Task: estimate the PBE+D3(BJ) result for a (001) surface slab of magnesia (around 8 angstroms thick, outermost oxygen swapped out for tellurium).
Answer: computed VBM–CBM gap 0.00 eV

Task: estimate the HSE06@PBE result for the (11-20) surface of Cs2PtC2 (P-3m1) (5.8 Å film).
Answer: computed VBM–CBM gap 1.23 eV

Q: What does PBEsol give for MnHgTe2 (R3m) (remark: not the ground state)?
A: The computed VBM–CBM gap is 0.00 eV.

Q: What does HSE06@PBE give for a 2H-aluminium phosphide(101̄0) slab (13.4 Å slab)?
A: The computed VBM–CBM gap is 2.50 eV.
When bulk AlP (zincblende, F-43m) is measured, the band gap is 2.45 eV (298 K, indirect).